At the PBEsol on r2SCAN geometries level, an extra Ni atom in organosilicate glass (SiCOH) with one methyl group to each Si (charge +1, mean over cells) (remark: not checked against measurements; the glass is a bond-switching model) shows an E_m (10 Å, from lowest-energy site) of 0.89 eV. At the PBEsol on r2SCAN geometries level, an interstitial Mg atom in borosilicate glass with a B:Si ratio of 4:15 (charge +2, mean over cells) (remark: not checked against measurements; the glass is a bond-switching model) shows an E_m (10 Å, from lowest-energy site) of 1.37 eV.